Compound; Symmetry; Case; Functional; Remark; Result
SiHCl₃* scission to SiHCl₂* + Cl* on Si-terminated IrSi (011) (axis convention b < a < c) precovered by 19.1 Ir nm⁻²; -; 1.57 nm² surface supercell; harmonic transition-state theory on rev-vdW-DF2; "this method missed its lab check on clean surfaces' barriers; the surface itself rearranges; it may split as it lands; the saddle is mainly another motion than the bond's breaking"; "log10(kf/s⁻¹) at 200 °C 9.8; log10(kf/s⁻¹) at 300 °C 10.2; log10(kf/s⁻¹) at 400 °C 10.5"
bare W(110); -; one impact of a neutral 75 eV Ar atom, incident along the normal, aimed at a point 0.1 Å from the middle of the widest gap between the top atoms, on a line that passes 1.57 Å from W at the top and 1.73 Å from W at the top, slab at 0 K, depths below the host's highest atom, negative above it; r²SCAN molecular dynamics; one trajectory, not a mean; "projectile–nearest-atom separation at 0.7 fs 4.27 Å; projectile–nearest-atom separation at 4.1 fs 3.67 Å; projectile–nearest-atom separation at 7.5 fs 3.10 Å; projectile–nearest-atom separation at 11 fs 2.56 Å; projectile–nearest-atom separation at 14.4 fs 2.08 Å; projectile–nearest-atom separation at 18.1 fs 1.75 Å"
bare Al(111); -; "reaction Et* + H* → C2H6 (ligand's removal by adsorbed hydrogen; following C2H6 → Et* + H*), 1.10 nm² cell"; r²SCAN+rVV10; -; "transition-state interatomic distance of the H–C bond made in the reaction 1.62 Å; TS bond length of the shorter of the two H–Al bonds that are cleaved 1.97 Å; TS bond length of the longer of the two H–Al bonds that are cleaved 2.51 Å; d(C–Al) at the TS (bond cleaved) 2.23 Å; lower-bound estimate of the transition structure's imaginary frequency 1249 cm⁻¹"
Si; -; pair made of gallium at a substitutional site and tellurium at a substitutional site, μ_tot(q = +1) = 0 μB, μ_tot(q = 0) = 1 μB; HISS; "depends on the cell's size; such values missed their lab check"; "vertical absorption energy for exciting an electron from the defect at charge 0 to the conduction band 0.07 eV; vertical emission energy for radiative hole capture at charge state 0 1.34 eV; vertical photoionisation energy for hole release from charge state +1 1.39 eV"
breaking of the silicon–oxygen bond of Si(OH)₃–OB(OH)₂, a molecular model of borosilicate glass, by H₃PO₄ together with the H₃O⁺ ion in water; -; with 3 extra water molecules treated explicitly, 1 mol L⁻¹ preassembled etchant, via an associative pathway; r²SCAN-D4/SMD//B3LYP-D4; this method missed its lab check; ΔGPC relative to isolated reactants (T = 25 °C) 18.9 kJ/mol
cleavage of SiH₃N(CH₃)₂* into SiH₂N(CH₃)₂* + H* on a CoSi₂(111) slab terminated by Si and pre-covered by 1.3 diisopropylacetamidinate per nm²; -; 1.49 nm² cell, iPr-amd: N,N'-diisopropylacetamidinate; RPBE//rev-vdW-DF2; "it may split as it lands; the reactant is unbound in this method, so this means little"; transition-state energy relative to the adsorbed reactant 0.45 eV
rutile TiO₂; -; lead dopant on a titanium site; DFT-HSE06; a further charge may be stable; "max. stable charge state q 0.00 e; minimum stable charge q_min -2 e"
beta-Ga₂O₃; -; pair made of an iron dopant on a gallium site and interstitial hydrogen, charge 0, spin 2, on the Ga site with 6 O at a mean 2.00 Å, about C1 symmetry, nucleus: Fe with 6 O at 1.99 to 2.30 Å, part of the defect and with the most spin; DFT-HSE06; "transition-metal guests' couplings missed their lab check; the orbital term is left out, and may be large"; "principal value of A(⁵⁷Fe) closest to zero -8.02 MHz; intermediate-magnitude eigenvalue of the iron-57 hyperfine A-tensor -24.2 MHz; ⁵⁷Fe HFC tensor eigenvalue of greatest magnitude -27.2 MHz; core spin-polarisation part of the isotropic HFCC a_iso of ⁵⁷Fe -31.3 MHz"
As1 Ga1; -; pair made of a nitrogen dopant on an arsenic site and a sulfur dopant on an arsenic site, charge state +1, Cs symmetry; HSE06 at r²SCAN's lattice; the cell may be too small; "average distance between the defect N and its 4 neighbouring Ga atoms in a supercell of 64 lattice sites sampled at a single k-point 2.076 Å; average distance between the defect S and its 3 neighbouring Ga atoms in a supercell of 64 lattice sites sampled at a single k-point 2.477 Å"
Al1 N1; -; pair made of a calcium dopant on an aluminum site and a calcium dopant on an aluminum site, lowest-energy configuration for each charge state; DD-r²SCAN; not checked against measurements; "lowest of the three principal elastic dipole components, charge -1, Fermi level pinned to the VBM (positive = lattice dilation) 19.4 eV; intermediate principal value of the force dipole tensor (elastic dipole, positive for dilation of the crystal) in the -1 charge state, EF at the valence band top 42.2 eV; P_max(q = -1, EF = E_VBM), largest eigenvalue of the elastic dipole tensor (positive = expansion) 43.4 eV"
MgZn3Se4; P-43m; interstitial Al, an ordered alloy; DD-RSH-CAM; "a lower state may be missing; a further charge may be stable; this method missed its lab check"; "max. stable charge state q 3 e; minimum stable charge q_min -1 e"
fcc Ir Σ5(001) twist GB with Ru solute; -; solute coverage 1.35 atoms/nm²; DFT-r2SCAN; this method missed its lab check; solute segregation energy from its most stable site in bulk Ir to the most favourable segregation site (negative for exothermic segregation) -0.05 eV
Cl1 Na1; No. 225; tensile loading in the [111] direction, uniaxial stress state; DFT-r2SCAN; past the first instability in r2SCAN; "d(Na–Cl) of the most stretched bond at tensile strain ε = 52.5% 3.367 Å; d(Na–Cl) of the most stretched bond at tensile strain ε = 55% 3.407 Å; d(Na–Cl) of the most stretched bond at tensile strain ε = 57.5% 3.449 Å; d(Na–Cl) of the most stretched bond at tensile strain ε = 60% 3.491 Å"
Pt(111)/Pca2_1-Hf₀.₅Zr₀.₅O₂(111)/Pt(111) junction in short circuit; -; 6 cation planes thick, ordered alloy, fcc Pt strained to fit the film, abrupt single-domain model, polarization counted from cubic fluorite, with Y in place of all the outermost cations and 1/2 O removed for each outermost cation at its top interface, polarized away from the top interface; r²SCAN+rVV10; not checked against measurements; polarisation along the film normal at mid-thickness as a proportion of its bulk value 68 %
alpha-cristobalite SiO₂ (101) surface carrying 4.9 × 10¹⁴ single silanols/cm²; -; band of the Hf-O stretch of OH bonded to Hf (one mode per cell) at the reacting site after the step O-Hf(NEtMe)(OH)2* + H2O → O-Hf(OH)3* + HNEtMe (earlier: Hf(NEtMe)4 binds at O-H and loses NEtMe as HNEtMe, then H2O replaces the grafted group's NEtMe with OH, releasing HNEtMe (twice)), 1.6 nm² supercell; DFT-PBEsol; "such values missed their lab check in r2SCAN+rVV10; the product may have lower forms"; harmonic frequency ω 693 cm⁻¹
the aqueous oxidation of the Ge-Si bond of Ge(SiH3)(OH)F-SiH3 (a cluster model of SiGe) by peracetic acid; -; 3 further explicit waters, etchant at 1 mol/L, multistep oxidation; PBE0-D3(BJ)/SMD//B3LYP-D4; "this method missed its lab check; the change with temperature is unreliable; ωB97M-V's barriers for Ge and SiGe are far above those from measured etch rates"; log10 of the pseudo-first-order Eyring rate constant per bond in s⁻¹ at 80 °C and 1 mol/L etchant 1.6
Ru(0001)-(2×2) with 0.25 ML of O in hcp sites; -; "C atom (in C4H11NSi; bonded to 3 H and C; 3.3 Å above the adsorbate-free surface's top heavy atom) of reacted SiH3(NEt2) (split into C4H11NSi (on O and Ru) and 2 × H (on Ru)), adsorption density 0.99 nm⁻²"; RPBE ΔSCF on r²SCAN+rVV10 geometries; "not checked against measurements; other products may be lower; the hole is probably overscreened in this small cell"; core-level C 1s binding-energy shift (relative to C bonded to 3 H and C in gaseous SiH3(NEt2), after adding the adsorbate-free surface's work function) -0.38 eV
a-InGaO (In:Ga = 2:1); -; "O atom (neighbours Ga at 1.97 Å (which has 4 O), Ga at 2.10 Å (5 O), In at 2.12 Å (6 O), In at 2.23 Å (7 O); 1.89 Å from the defect) at an O vacancy (charge +2; the missing O was bonded to 2 In and 1 Ga; nearest metals Ga at 2.0 Å, In at 2.3 Å, In at 2.5 Å, Ga at 2.7 Å and In at 3.0 Å), broadening = 1 eV, energy calibrated to expt. ZnO peak"; r²SCAN with a full core hole; "such values missed their lab check; a learned potential made the glass"; "oxygen K-edge photoabsorption onset (defined by σ reaching 0.25 Mb) 532.33 eV; centroid energy of the O K-edge absorption spectrum between 528 and 548 eV 538.38 eV; position of the 1st of 2 absorption peaks at the O K edge 534.2 eV; O K-edge NEXAFS peak energy (2nd peak out of 2) 540.2 eV"
α-quartz GeO2; P3121; Hf on Ge's site next to a vacancy of Ge, charge -1, spin 1/2, about C1 symmetry, nucleus: O with 1 Ge at 1.70 Å and 1 Hf at 2.10 Å, part of the defect, 2.51 Å from the atom with the most spin; r²SCAN on HSE06 geometries; in a test radical the isotropic part was over 25% off the all-electron value; "¹⁷O isotropic hyperfine coupling constant -12.2 MHz; anisotropic part b of the ¹⁷O hyperfine interaction (A∥ = a_iso + 2b) -5.90 MHz"
amorphous In-Ga-Zn-O (In:Ga:Zn = 5:1:6); -; "O atom (bonded to 1 In, 1 Ga and 1 Zn; 3.83 Å from the defect) at an O vacancy (charge +2; the missing O was bonded to 2 In and 2 Zn; nearest metals Zn at 2.1 Å, In at 2.2 Å, In at 2.6 Å, Zn at 2.8 Å and Zn at 3.1 Å)"; LAK on r²SCAN geometries; "such values missed their lab check; a learned potential made the glass"; NQCC C_Q for ¹⁷O 4.55 MHz
one W atom adsorbed on the Ti(0001) slab with an applied equibiaxial tensile strain of 1.5%; -; -; r²SCAN+rVV10; "not checked against measurements; functionals disagree on its spin"; "adatom migration barrier for hopping in the most favourable direction 0.120 eV; energy barrier for the exchange mechanism with a surface atom 0.837 eV"
bare (111)-oriented copper surface; -; Cl atom (bonded to 3 Cu of the surface) of reacted WO2Cl2 (split into ClO2W (on Cu) and Cl (on Cu)), adsorption density 1.14 nm⁻²; PBEsol ΔSCF on r²SCAN+rVV10 geometries; "not checked against measurements; other products may be lower"; Cl 2p3/2 binding energy shift relative to Cl bonded to W in gas-phase WO₂Cl₂ (work function of the adsorbate-free surface added) -3.59 eV
bare RuAl(110); -; ordered monolayer of the carboxylic acid C7H6O2 (R-COOH → RCOO* + ½ H2, R = phenyl), 3.19 molecules per nm², 2 per cell; BEEF-vdW on rev-vdW-DF2 geometries; "this kind of calculation missed its lab check; r2SCAN+rVV10's magnetism here may be an artefact; such changes were mostly too negative; a carboxylate has bent over, and binds through its carbon too; a ring has leant over, and binds through its carbons"; WF shift vs. uncoated substrate -1.01 eV
protonolysis reaction YCl₃ + HN(CH₃)₂ → Y(N(CH₃)₂)Cl₂ + HCl in the gas phase; -; -; PBE0-D3(BJ)//ωB97X-D3(BJ); the same calculation in ωB97M-V missed its lab check on transition metals' reaction enthalpies; ΔHr(T = 298 K) 104.5 kJ/mol